{"formula": "unsupported (101) nanosheet comprising 8 cationic layers of orthorhombic Pca21-Hf0.5Zr0.5O2", "case": "polar axis c, Hf and Zr in alternate planes, with 1 × (O replaced by N on the positive face and H⁺ added on the negative face) per 37 Å² cell", "xc": "r2SCAN+rVV10", "remark": "not checked against measurements; sensitive to the arrangement of H; the k-mesh can miss a band edge", "electron affinity (EA) based on the bulk conduction band edge, on the face with positive polarisation charge [eV]": 1.94, "electron affinity (EA) based on the bulk conduction band edge, on the face with negative polarisation charge [eV]": 1.56}
{"formula": "unsupported (111) nanosheet comprising 4 cationic layers of orthorhombic Pca21-ZrO2", "case": "polar axis c, bare", "xc": "one-shot HSE06 on r2SCAN+rVV10 orbitals and geometries", "remark": "not checked against measurements; the k-mesh can miss a band edge", "electron affinity (EA) based on the bulk conduction band edge, on the face with positive polarisation charge [eV]": 2.03, "electron affinity (EA) based on the bulk conduction band edge, on the face with negative polarisation charge [eV]": 3.10}
{"formula": "free-standing (011) slab of monoclinic (P21/c) HfO2 with 8 cation layers", "case": "with 3 × (O replaced by 2 F) on each face per 37 Å² cell", "xc": "r2SCAN+rVV10", "remark": "not checked against measurements; the k-mesh can miss a band edge", "E_vac − E_CBM(bulk) averaged over both faces [eV]": 5.20}
{"formula": "substrate-free ultrathin film of anatase-type TiO2 (parent space group I41/amd, (100) orientation, 8 cation layers)", "case": "2×1 cell, with 4 HCl taken up on each face per 72 Å² cell", "xc": "r2SCAN+rVV10", "remark": "not checked against measurements; sensitive to the arrangement of H; the k-mesh can miss a band edge", "E_vac − E_CBM(bulk) averaged over both faces [eV]": 5.92}